compound  system  method  r(Pd–Br) [angstrom]  shortest Pd–OH2 bond length [angstrom]  maximum Pd–O(water) bond length [angstrom]
aqueous-phase [PdBr(H$_{2}$O)$_{3}$]+  square planar, singlet  B3LYP-D4/C-PCM with no outer waters  2.421  2.047  2.118